Calculated properties

| crystal | space group | functional | E_form [eV atom⁻¹] |
|---|---|---|---|
| Ba2Ir2Ge2B | C2/m | r²SCAN | -0.72 |
| CsKHI3 | Cmcm | r2SCAN+rVV10 | -1.12 |
| TbNiAl4 | Cmcm | r²SCAN | -0.59 |
| YRhSn | Pnma | r²SCAN | -0.95 |
| NbPdSi | Pnma | r²SCAN | -0.71 |
| La2MgGa4Al3 | P-4m2 | r²SCAN | -0.53 |
| Tl2VBr6 | C2/m | r2SCAN+U+rVV10 | -0.91 |
| La2PtSe | R-3m | r2SCAN+rVV10 | -1.70 |
| SnP | P4/mmm | r²SCAN | 0.01 |
| Ti3V2P3 | P63/mcm | r²SCAN | -1.12 |
| C2S2Cl4 | P21/c | r2SCAN+rVV10 | -0.02 |
| CsAgGa2Cl8 | P-3 | r2SCAN+rVV10 | -1.52 |
| SrNiIn6 | P4/mmm | r²SCAN | -0.30 |
| Ni4SbAs | Imma | r²SCAN | -0.10 |
| CsMoO2Cl3 | Imma | r2SCAN+rVV10 | -1.80 |
| Tm5Pd2In4 | Pbam | r²SCAN | -0.81 |
| Li2CaNpS4 | I-4m2 | r²SCAN | -1.89 |
| LaYAgAl | F-43m | r²SCAN | -0.33 |
| SrRh2Al2 | P4/nmm | r²SCAN | -0.79 |
| HfPd9Sb2 | P4/mmm | r²SCAN | -0.53 |
| Zn2AuGaTe4 | I-42m | r2SCAN+rVV10 | -0.37 |
| LaZn11Ge | C2/m | r²SCAN | -0.16 |
| TiAu3Al | Pm-3m | r²SCAN | -0.38 |
| Ti6Mn5Rh | Immm | r²SCAN | -0.27 |